Calculated properties

| Compound | System | Theory | Remark | ⁶⁹Ga isotropic hyperfine coupling [MHz] | ⁶⁹Ga anisotropic hyperfine parameter b (A∥ = a + 2b) [MHz] |
|---|---|---|---|---|---|
| hexagonal GaN | indium–cadmium defect pair (In_Ga–Cd_Ga), charge 0, spin 1/2, about Cs symmetry, nucleus: Ga with 4 N at 1.93 to 1.95 Å, 1.94 Å from the atom with the most spin | PBEsol on HSE06 geometries | the isotropic part lacks core polarization | -39.3 | -1.03 |